The band of the bend of CH bonded to two C and Ru (mixed with the skeletal bend at CH bonded to two C and Ru; the 5th highest in wavenumber of 5 such; 6 modes per cell) at the reacting site after the step O-H* + Ru(EtCp)(dmpd) → O-Ru(EtCp)* + Hdmpd (dmpd = 2,4-dimethylpentadienyl) on α-cristobalite SiO2(101) with 4.9 single silanols per nm² (1.6 nm² cell) was studied in r²SCAN+rVV10 (remark: the product may have lower forms), where its weight of the assigned motion in the band equals 67 %.